First-principles data

When SnGeSeTe in Pmc2₁ is calculated with optB88-vdW, the calculated lowest direct bandgap is 0.801 eV.
When SrO in P6₃/mmc (from an initial WZ structure) is calculated with r²SCAN, the calculated lowest direct bandgap is 3.001 eV. Measurements on SrO (NaCl type, Fm-3m) find a smallest direct gap of 5.79 eV (single crystal, 2 K, direct gap at X point).